Simulation summary

DD-RSH-CAM predicts that In2GaAl3As6 (P3m1) has a theoretical width of the largest electronic gap close to E_F of 1.325 eV and a theoretical occupied-unoccupied gap of 1.325 eV.